[r2SCAN] Mn4Ni3As4 [P-43m], (411) surface: surface energy σ = 1.30 J/m^2
[r2SCAN] NbNiIr [Pnma, No. 62]: mass per unit volume = 13.27 g/cm^3, formation energy with respect to competing phases = 58 meV atom⁻¹, cohesive energy Ec = 6.50 eV per atom, total density of states (TDOS) at EF = 0.67 per eV per atom
[Boltzmann equation in PET-MAD, on a structure that the potential relaxed and DFT didn't] MgAl3SiN5 [P2_1, No. 4], temperature: 300: fractional contribution of the wave-like channel to κph at T = 300 K from the BTE using a machine-learning potential (MLP) = 0.77 %, Γ_4ph/Γ_total of heat-carrying modes (300 K, BTE, ML potential) = 1.7 %, phonon mean free path at 50% cumulative lattice thermal conductivity at 300 K (BTE, machine-learning potential) = 286.1 nm, lattice thermal conductivity along the a axis at 300 K from the Boltzmann transport equation with a machine learning interatomic potential = 93.58 W/(m·K), phononic thermal conductivity κph parallel to the crystallographic b axis at 300 K from the BTE with a machine learning potential (MLP) = 105.21 W/(m·K), κL along c at 300 K (MLIP-BTE) = 96.49 W/(m·K)
[G0W0@r2SCAN] Ra2LuTaO6 [Fm-3m]: calculated difference between the direct and fundamental G0W0 band gaps without excitonic effects = 0.00 eV
[r2SCAN+rVV10] TlBiPo2 [R-3m]: bulk modulus = 34 GPa
[r2SCAN] Cu7Ag [Pmmm, No. 47]: electrical resistivity of a square nanowire 8 nm wide at 300 K (r2SCAN, with any SOC correction) = 8.5 uOhm cm, Drude relaxation time at 300 K = 31.8 fs, electrical resistivity due to phonon scattering at 77 K in the Ziman approximation, using r2SCAN with any correction for spin-orbit interaction = 0.32 uOhm cm, unscreened plasma frequency ωp from the r²SCAN functional = 8.58 eV, r2SCAN phonon-limited temperature coefficient of resistivity α at 300 K with any correction for spin-orbit coupling = 0.361 % per K, resistivity anisotropy ρ_max/ρ_min (r2SCAN, with any spin-orbit correction) = 1.16
[HSE06] SrCaTa3NbSi8O28 [P1, No. 1]: calculated Eg = 5.45 eV
[r2SCAN] lanthanum monosulfide (LaS) [P6_3/mmc, No. 194], (20-21)-oriented surface: electron work function = 2.99 eV [experiment: LaS (phase not stated): work function = 3.73 eV (1500 K, thermionic emission)]